Simulation summary

amorphous Hf84Ti16 oxide was studied in r²SCAN+rVV10 (remark: a learned potential made the glass), where its ε$_∞$ equals 4.62 and its static dielectric constant ε$_0$ equals 21.2. Within r²SCAN+rVV10, non-crystalline zirconium lanthanum barium germanium oxide (La/(Zr+La+Ba+Ge) = 0.38, Ba/(Zr+La+Ba+Ge) = 0.15, Ge/(Zr+La+Ba+Ge) = 0.07) (remark: a learned potential made the glass) is found to have an ε$_∞$ of 4.04 and a static dielectric constant ε$_0$ of 20.2. Within r²SCAN+rVV10, non-crystalline SiYCaON (30.4 at.% Si, 7.1 at.% Y, 2 at.% Ca, 34.5 at.% O and 26 at.% N) (remark: a learned potential made the glass) is found to have an ε$_∞$ of 3.31 and a static dielectric constant ε$_0$ of 8.79. non-crystalline B$_{0.389}$C$_{0.284}$N$_{0.326}$:H (5 at.% H, 2.925 g/cc) was studied in r²SCAN+rVV10 (remark: a learned potential made the glass; the glass is under strong stress), where its ε$_∞$ equals 6.31 and its static dielectric constant ε$_0$ equals 9.76. Within r²SCAN+rVV10, non-crystalline ITZO (Zn:In:Sn = 65:25:10) (remark: a learned potential made the glass) is found to have an ε$_∞$ of 4.46 and a static dielectric constant ε$_0$ of 14.5. non-crystalline zirconium tantalum oxide (Ta/(Zr+Ta) = 0.33) was studied in r²SCAN+rVV10 (remark: a learned potential made the glass), where its ε$_∞$ equals 4.66 and its static dielectric constant ε$_0$ equals 24.0. Within r²SCAN+rVV10, non-crystalline tantalum aluminum oxide (Al/(Ta+Al) = 0.18) (remark: a learned potential made the glass) is found to have an ε$_∞$ of 3.99 and a static dielectric constant ε$_0$ of 17.7. non-crystalline tantalum yttrium silicon oxide (Y/(Ta+Y+Si) = 0.22, Si/(Ta+Y+Si) = 0.19) was studied in r²SCAN+rVV10 (remark: a learned potential made the glass), where its ε$_∞$ equals 3.60 and its static dielectric constant ε$_0$ equals 13.3. non-crystalline silicon lanthanum oxide (La/(Si+La) = 0.09) was studied in r²SCAN+rVV10 (remark: a learned potential made the glass; the cells have voids), where its ε$_∞$ equals 2.36 and its static dielectric constant ε$_0$ equals 5.30. non-crystalline IGZO (In:Ga:Zn = 71:16:13) was studied in r²SCAN+rVV10 (remark: a learned potential made the glass), where its ε$_∞$ equals 4.43 and its static dielectric constant ε$_0$ equals 16.5. Within r²SCAN+rVV10, non-crystalline Si–N–O (42 at.% Si, 53 at.% N and 5 at.% O, 2.909 g/cc) (remark: a learned potential made the glass) is found to have an ε$_∞$ of 4.01 and a static dielectric constant ε$_0$ of 8.42. amorphous Ge48Se40Te12 was studied in r²SCAN+rVV10 (remark: a learned potential made the glass), where its ε$_∞$ equals 12.0 and its static dielectric constant ε$_0$ equals 23.2. amorphous Ge15In15Te70 was studied in r²SCAN+rVV10 (remark: a learned potential made the glass), where its ε$_∞$ equals 15.7 and its static dielectric constant ε$_0$ equals 31.9. Within r²SCAN+rVV10, non-crystalline As–Se–S (13 at.% As, 56 at.% Se and 31 at.% S) (remark: a learned potential made the glass) is found to have an ε$_∞$ of 6.66 and a static dielectric constant ε$_0$ of 8.13. non-crystalline tin germanium indium oxide (Ge/(Sn+Ge+In) = 0.25, In/(Sn+Ge+In) = 0.14) was studied in r²SCAN+rVV10 (remark: a learned potential made the glass), where its ε$_∞$ equals 4.16 and its static dielectric constant ε$_0$ equals 14.4. Within r²SCAN+rVV10, non-crystalline tantalum zirconium silicon oxide (Zr/(Ta+Zr+Si) = 0.21, Si/(Ta+Zr+Si) = 0.05) (remark: a learned potential made the glass) is found to have an ε$_∞$ of 4.23 and a static dielectric constant ε$_0$ of 18.8. non-crystalline silicon boron oxide (B/(Si+B) = 0.09) was studied in r²SCAN+rVV10 (remark: a learned potential made the glass; the cells have voids), where its ε$_∞$ equals 2.14 and its static dielectric constant ε$_0$ equals 3.75. non-crystalline Ge–Si–Se (31 at.% Ge, 38 at.% Si and 31 at.% Se) was studied in r²SCAN+rVV10 (remark: a learned potential made the glass), where its ε$_∞$ equals 12.8 and its static dielectric constant ε$_0$ equals 16.5. non-crystalline SiBaAlBON (35.7 at.% Si, 2.6 at.% Ba, 2.1 at.% Al, 2.1 at.% B, 11.5 at.% O and 46 at.% N) was studied in r²SCAN+rVV10 (remark: a learned potential made the glass), where its ε$_∞$ equals 3.75 and its static dielectric constant ε$_0$ equals 8.50. Within r²SCAN+rVV10, non-crystalline SiYCaON (30 at.% Si, 6.1 at.% Y, 4.5 at.% Ca, 30.9 at.% O and 28.5 at.% N) (remark: a learned potential made the glass) is found to have an ε$_∞$ of 3.45 and a static dielectric constant ε$_0$ of 9.59. Within r²SCAN+rVV10, non-crystalline hafnium titanium magnesium oxide (Ti/(Hf+Ti+Mg) = 0.23, Mg/(Hf+Ti+Mg) = 0.2) (remark: a learned potential made the glass) is found to have an ε$_∞$ of 4.31 and a static dielectric constant ε$_0$ of 18.5. Within r²SCAN+rVV10, non-crystalline tantalum silicon oxide (Si/(Ta+Si) = 0.05) (remark: a learned potential made the glass) is found to have an ε$_∞$ of 4.15 and a static dielectric constant ε$_0$ of 18.4. non-crystalline tin gallium oxide (Ga/(Sn+Ga) = 0.28) was studied in r²SCAN+rVV10 (remark: a learned potential made the glass), where its ε$_∞$ equals 4.17 and its static dielectric constant ε$_0$ equals 14.7. non-crystalline HfZrON (26.9 at.% Hf, 7.2 at.% Zr, 61.3 at.% O and 4.6 at.% N) was studied in r²SCAN+rVV10 (remark: a learned potential made the glass), where its ε$_∞$ equals 4.71 and its static dielectric constant ε$_0$ equals 22.7. Within r²SCAN+rVV10, non-crystalline silicon boron oxide (B/(Si+B) = 0.08) (remark: a learned potential made the glass; the cells have voids) is found to have an ε$_∞$ of 2.08 and a static dielectric constant ε$_0$ of 3.61. non-crystalline hafnium titanium oxide (Hf$_{0.72}$Ti$_{0.28}$O$_2$) was studied in r²SCAN+rVV10 (remark: a learned potential made the glass), where its ε$_∞$ equals 4.73 and its static dielectric constant ε$_0$ equals 21.4. non-crystalline titanium tantalum lead silicon oxide (Ta/(Ti+Ta+Pb+Si) = 0.23, Pb/(Ti+Ta+Pb+Si) = 0.12, Si/(Ti+Ta+Pb+Si) = 0.08) was studied in r²SCAN+rVV10 (remark: a learned potential made the glass), where its ε$_∞$ equals 4.89 and its static dielectric constant ε$_0$ equals 25.7. non-crystalline Si-Ti-O (cation ratio Si:Ti = 85:15) was studied in r²SCAN+rVV10 (remark: a learned potential made the glass), where its ε$_∞$ equals 2.38 and its static dielectric constant ε$_0$ equals 4.66. non-crystalline SiZrBON (23.8 at.% Si, 8.5 at.% Zr, 3.2 at.% B, 54.1 at.% O and 10.3 at.% N) was studied in r²SCAN+rVV10 (remark: a learned potential made the glass), where its ε$_∞$ equals 2.93 and its static dielectric constant ε$_0$ equals 7.48. non-crystalline silicon germanium strontium oxide (Ge/(Si+Ge+Sr) = 0.25, Sr/(Si+Ge+Sr) = 0.24) was studied in r²SCAN+rVV10 (remark: a learned potential made the glass), where its ε$_∞$ equals 2.55 and its static dielectric constant ε$_0$ equals 6.74. Within r²SCAN+rVV10, amorphous In57Zn22Sn13Ga8 oxide (remark: a learned potential made the glass) is found to have an ε$_∞$ of 4.39 and a static dielectric constant ε$_0$ of 15.2. Within r²SCAN+rVV10, non-crystalline tantalum zirconium oxide (Zr/(Ta+Zr) = 0.26) (remark: a learned potential made the glass) is found to have an ε$_∞$ of 4.48 and a static dielectric constant ε$_0$ of 21.4.